Formula	Space group	System	Method	Remark	Result
amorphous HfO₂ with 6.7 OH/nm²	-	tricarbonyl(trimethylenemethane)ruthenium adsorbed on a full inhibitor layer of 3-hexyne (bound by hexyne + H* → C6H11*; 2.5 per nm²), 1.19 nm² cell, gas at 10 Pa	transition-state theory on rev-vdW-DF2//r2SCAN+rVV10	not checked against measurements; one patch of a glass that a learned potential made; with estimated vibrations	log10 of the equilibrium fractional coverage by the intact molecule, ignoring reactions (250 °C) -9.0
anatase (titanium dioxide)	-	Co dopant on a Ti site, in its lowest form at each charge	HSE06	an unsure charge correction; the supercell may bias an open shell's anisotropy; not checked against measurements	transition level above the valence band top at a hydrostatic volume change of +1.5% (-1/-2) 2.302 eV; transition level above the valence band top at +2% biaxial strain in the (001) plane (-1/-2) 2.203 eV; transition level above the valence band top at +1% strain under uniaxial stress along [100] in the most favourable orientation (-1/-2) 2.344 eV
SiHCl3 adsorbed on bare Ge(100), with buckled dimers (p(2×2))	-	coverage 0.78 per nm², intact	r2SCAN+rVV10	at best metastable, as a reacted form is lower in r2SCAN+rVV10	net Bader charge on the adsorbate -0.04 e; vacuum level shift on adsorption -0.09 eV
bare cubic TaN(100), distorted	-	reaction MoO2Cl2 → MoO2Cl* + Cl*, 1.54 nm² cell, gas at 10 Pa	transition-state theory on r2SCAN+rVV10	this method missed its lab check on sticking probabilities; a higher saddle may lie on the way; a structure isn't fully relaxed; the ideal slab's distortion is peculiar to this cell; the product is barely a minimum; the saddle may be that of another motion	log10 of the reverse rate constant in s⁻¹ (250 °C) 12.1
SiF₂(CH₃)₂* fragmentation step giving SiF₂CH₃* + CH₃* on an Ru(0001) slab	-	-	optB88-vdW//rev-vdW-DF2	not checked against measurements	reaction energy (each species adsorbed separately) -0.60 eV
gas-phase ion-pair dissociation e⁻ + NbOBr → NbBr⁺ + O⁻ + e⁻	-	-	CCSD(T)//ωB97X-D3(BJ)	not checked against measurements; some of this molecule's thresholds have a large triples correction	thermochemical threshold energy at 0 K 13.36 eV
clean (110) surface of tungsten	-	reaction SiH2(NEt2)2 → SiH(NEt2)2* + H* (SiH2(NEt2)2 = bis(diethylamino)silane), 1.13 nm² cell	r2SCAN+rVV10	this method missed its lab check on barriers	transition-state energy (relative to the separated reactants) -3.96 eV
Si0.5Ge0.5(100)-(2×1), with one F on each dimer atom	-	etch step H(g) → H (on the site's neighbour Si), with the surface's Ge-Si parted (the first reaction of H• near the Si-Si back bond of (*GeF)(*Si)2SiF), at a site with one Si that starts bonded to Si at 2.35, Ge at 2.40, Ge at 2.40 and Ge at 2.40 Å, 1.22 nm² cell	rev-vdW-DF2//r2SCAN+rVV10	not checked against measurements; one random arrangement of the alloy	reaction energy (from the separated reactants to the product) -1.40 eV
sapphire (alumina)	-	Cu interstitial, charge +1	PBEsol	rough, as an atom is too loosely held to be harmonic	on-site force constant of Cu (softest direction) 4.2 eV/Å²; on-site force constant of Cu (intermediate direction) 4.2 eV/Å²; on-site force constant of Cu (stiffest direction) 17.8 eV/Å²
hexagonal La2O3	P-3m1	interstitial Mo	DD-RSH-CAM	a lower state may be missing; less sure for a partly filled d or f shell; r2SCAN misplaces the host's 4f levels; the host's gap may be too wide; this method missed its lab check	transition level above valence band (+4/+3) 2.78 eV; transition level below conduction band (+4/+3) 3.50 eV; transition level above valence band (+3/+1) 3.86 eV; transition level below conduction band (+3/+1) 2.42 eV; transition level above valence band (+1/0) 4.93 eV; transition level below conduction band (+1/0) 1.36 eV
YF₃ surface with (010) orientation	-	reaction Y* + 3 F* + 2 Al(CH3)3(g) → Y vacancy + YF(CH3)2(g) + 2 AlF(CH3)2(g) at a top Y atom (originally bonded to 8 F), 1.66 nm² cell	r2SCAN+rVV10	this method missed its lab check on which materials etch	overall reaction energy per atom removed 7.72 eV
α-quartz SiO2	P3221	C on Si's site next to P on Si's site, charge +1, C1 symmetry, local vibrational mode: the 4th highest of 4, in a phonon gap	r2SCAN	-	share of the mode's kinetic energy (on an O 1.57 Å from the defect's P, the higher in share of 2 such) 0.43; share of the mode's kinetic energy (on an O 1.57 Å from the defect's P, the lower in share of 2 such) 0.20; share of the mode's kinetic energy (on the defect's P) 0.13
polar orthorhombic (Pca21) HfO₂ with Sr on 3.12% of the cation sites and compensating vacancies on 1.56% of the O sites	-	(001) film at -3% biaxial strain, one quasi-random Hf31SrO63 cell, lowest unconstrained path found for polarization reversal in 32 formula units	r2SCAN+rVV10	-	volume per cation site (at the transition state) 32.32 Å³; calculated band gap (at the transition state) 4.61 eV
InGaZnO₄ (amorphous, low density, 5.24 g/cm³)	-	Ga atom (bonded to 4 O; 3.35 Å from the defect) at interstitial H (charge +1; as a hydroxyl; nearest metals In at 2.4 Å, In at 2.6 Å, Ga at 2.9 Å, Ga at 3.0 Å and Zn at 3.2 Å)	HSE06 on r2SCAN geometries	such values missed their lab check; a learned potential made the glass	quadrupole coupling C_Q of ⁷¹Ga 14.2 MHz
wurtzite GaN with Ca on 16.7% of the cation sites and Ge on 16.7% of the cation sites	-	stress-free, one quasi-random Ga32Ca8Ge8N48 cell	r2SCAN+rVV10	not checked against measurements	electromechanical coupling kt² 2.5 %
reaction Pt(CH3)2(cod)(g) + 1/2 Si2Cl6(g) → PtSi(s) + CH2CHCCH(g) + 1/2 C2H4(g) + 3/2 C2H2(g) + 2 CH3(g) + 3 HCl(g)	-	cod: 1,5-cyclooctadiene	RPBE//rev-vdW-DF2	this method missed its lab check, putting depositions too far uphill	electronic reaction energy 9.35 eV; reaction free energy with each gas at 1 bar (200 °C) 3.38 eV; reaction free energy with each gas at 1 bar (300 °C) 2.31 eV; reaction free energy with each gas at 1 bar (400 °C) 1.25 eV
aqueous conversion of [Pb(CH2N5)(H2O)4]⁺ (roughly square pyramidal, singlet, ligand bound by 1 ring N) to [Pb(CH3N5)(OH)(H2O)]⁺ (trigonal pyramidal, singlet, ligand bound by 1 ring N, protonated at ring N)	-	balanced by liquid water; ligand, in any protonation state: 5-aminotetrazolate	LC-ωPBE-D3(BJ)/SMD//B3LYP-D4 with no outer waters	not checked against measurements	standard Gibbs energy change at 25 °C -5.1 kJ/mol
the gas-phase dissociative ionization e⁻ + CuCp(CNMe) → CuCp + CNMe⁺ + 2 e⁻	-	CNMe: methyl isocyanide	ωB97M-V//ωB97X-D3(BJ)	not checked against measurements	thermochemical threshold energy at 0 K 13.44 eV
Heusler SnNi₂Lu	Fm-3m, cubic	r2SCAN structure	PBEsol	-	ballistic conductance per area (across the (001) plane) 0.573 ×10¹⁵ S/m²; ballistic conductance per area (across the (110) plane) 0.626 ×10¹⁵ S/m²; ballistic conductance per area (across the (111) plane) 0.650 ×10¹⁵ S/m²
B-doped layered hexagonal Al₀.₇₅Sc₀.₂₅N (8.33% of cation sites, layers held flat)	-	clamped to the wurtzite phase's (0001) plane at -3% biaxial strain, one quasi-random Al32Sc12B4N48 cell	LDA	not checked against measurements	lattice constant a 3.091 Å; lattice constant c 4.666 Å
gaseous Si(NMe2)3(OiPr)	-	name: tris(dimethylamino)(isopropoxy)silane	ωB97M-V//ωB97X-D3(BJ)	not checked against measurements	vertical ionization energy 7.86 eV; adiabatic ionization energy 7.23 eV
silicon nitride	P6₃/m, hexagonal	β-Si3N4-type structure, in hydrostatic tension	r2SCAN	-	distance between the Si-N neighbours that the load stretches most (at 10% mean linear strain) 1.912 Å; distance between the Si-N neighbours that the load stretches most (at 12% mean linear strain) 1.954 Å; distance between the Si-N neighbours that the load stretches most (at 13% mean linear strain) 2.011 Å; distance between the Si-N neighbours that the load stretches most (at 13.5% mean linear strain) 2.052 Å
Sc(C5H5)2Cl* + AlCl₂* → Sc(C5H5)2* + AlCl₃* on Al₃Sc(111) (Al/Sc-terminated)	-	-	rev-vdW-DF2	-	Sc-Cl distance in the transition state (breaking bond) 5.35 Å; Cl-Al distance in the transition state (forming bond) 3.20 Å; magnitude of the transition state's imaginary frequency (rigid slab) 24 cm-1; net Bader charge on the adsorbate in the transition state -0.91 e; zero-point correction to the forward barrier -0.03 eV
gas-phase ion-pair dissociation e⁻ + TaOI → TaI⁺ + O⁻ + e⁻	-	-	PBE0-D3(BJ)//ωB97X-D3(BJ)	not checked against measurements; a ground state's spin is unsure	thermochemical threshold energy at 0 K 13.72 eV